Calculated properties

PuTl2O2Cl4 [C2/m] by r²SCAN+U => thallium electric field gradient (Vzz) -2.01 ×10²¹ V/m², asymmetry parameter of the electric field gradient at Tl 0.80, oxygen electric field gradient (Vzz) 2.51 ×10²¹ V/m², asymmetry parameter of the electric field gradient at O 0.03, size of the O NMR quadrupolar coupling CQ 1.55 MHz, highest O NQR frequency 0.466 MHz
Cu2NbSe4 [P-42m] by r²SCAN+rVV10 => size of the Nb NMR quadrupolar coupling CQ 47.5 MHz, highest Nb NQR frequency 7.92 MHz, selenium electric field gradient (Vzz) -11.7 ×10²¹ V/m², asymmetry parameter of the electric field gradient at Se 0.17
IrRhTiGe [I-4m2], 193Ir Mössbauer effect by r²SCAN => Ir Mössbauer shift δ (w.r.t. Ir metal) -0.03 mm/s
Pt2RhSc5 [Pbam] by r²SCAN => orbital-resolved DOS at EF for Sc 3d (eV⁻¹ per Sc atom) 0.73, orbital-resolved DOS at EF for Rh 4d (eV⁻¹ per Rh atom) 0.16, orbital-resolved DOS at EF for Pt 5d (eV⁻¹ per Pt atom) 0.15
IrCo2Hf [P4/mmm] by r²SCAN => DOS(EF) (with SOC) 0.73 per eV per atom, cohesive energy Ec including the spin-orbit interaction 5.80 eV atom⁻¹
Pt2Mg2Sc [Pmmn] by r²SCAN => reflection dip wavelength λ_dip 450 nm, reflectivity at the dip wavelength 38 %
La2NiZnC [P4/mmm] by r²SCAN => lanthanum 5d occupation number per atom 2.3, normalized first moment of the occupied La 5d projected density of states about EF -2.03 eV, lanthanum 4f occupation number per atom 0.2, normalized first moment of the occupied La 4f projected density of states about EF -1.60 eV, nickel 3d occupation number per atom 8.6, normalized first moment of the occupied Ni 3d projected density of states about EF -2.46 eV
Ca2Ga3Ge [Pmm2] by r²SCAN => imaginary dielectric function ε2 (interband only) at 0.5 eV 10, imaginary dielectric function ε2 (interband only) at 0.75 eV 7.4, imaginary dielectric function ε2 (interband only) at 1 eV 8.3, imaginary dielectric function ε2 (interband only) at 1.25 eV 8.9, imaginary dielectric function ε2 (interband only) at 1.5 eV 6.9, imaginary dielectric function ε2 (interband only) at 2 eV 18
PdMn2Tl3Cl9 [P-3m1] by r²SCAN+U+rVV10 => energy separation to the next valence band of the same spin 0.00 eV
VCuZn [I4mm] by r²SCAN => density of states at the Fermi level 0.42 per eV per atom
InSbSe3 [Pnma] by r²SCAN+rVV10 => mean atoms-in-molecules (AIM) charge on In 1.22 e, mean atoms-in-molecules (AIM) charge on Sb 1.01 e, mean atoms-in-molecules (AIM) charge on Se -0.75 e
C18H18Cl2N2 [P21/c] by r²SCAN+rVV10 => m* of holes at 19° from the normal to (001) 4.1 m0, effective hole mass parallel to b 4.8 m0, hole effective mass at 19 degrees from the crystallographic a direction 18 m0